r2SCAN+U run on Cs2Mn3S4 (cesium manganese sulfide) (space group Ibam) finished: density = 3.76 g/cm³, energy above competing phases = -70 meV/atom; vs experiment: density = 3.83 g/cm³ (orthorhombic, single crystal, pycnometry)
r2SCAN+rVV10 run on orthorhombic BiSbSe3 (space group Pnma) finished: density = 6.72 g/cm³, energy above competing phases = 5 meV/atom, cohesive energy = 3.03 eV/atom
r2SCAN+rVV10 run on ThAl4Si2 (thorium aluminum silicide) (space group Cmmm) finished: density = 5.30 g/cm³, energy above competing phases = 33 meV/atom, cohesive energy = 4.67 eV/atom, states at Fermi level = 0.38 per eV per atom
r2SCAN run on Nb2N3 (niobium nitride) (space group Pnma) finished: density = 7.57 g/cm³, energy above competing phases = 13 meV/atom, cohesive energy = 6.57 eV/atom, states at Fermi level = 0.24 per eV per atom
r2SCAN run on BaY2PdO5 (barium yttrium palladium oxide) (space group P4/mbm) finished: density = 6.68 g/cm³, energy above competing phases = 5 meV/atom, cohesive energy = 6.13 eV/atom
r2SCAN run on Bi2TiO5 (bismuth titanium oxide) (space group Cmc2_1) finished: density = 7.31 g/cm³, energy above competing phases = 14 meV/atom, cohesive energy = 5.00 eV/atom
r2SCAN run on Ba2LuBiO6 (barium lutetium bismuth oxide) (space group R-3) finished: density = 8.09 g/cm³, energy above competing phases = -98 meV/atom, cohesive energy = 5.45 eV/atom
r2SCAN run on Hf4Bi3Te (hafnium bismuth telluride) (space group Pmmn) finished: density = 11.29 g/cm³, energy above competing phases = -15 meV/atom, cohesive energy = 4.73 eV/atom, states at Fermi level = 0.42 per eV per atom